Simulation summary

formula; case; theory; shortest nonbonded distance from adsorbate Ge to surface S [Å]; largest change in Ge-H bond length on adsorption [Å]
GeH4/monolayer WS2, freestanding; molecular adsorption, coverage 0.72 nm⁻²; r²SCAN+rVV10; 3.52; 0.003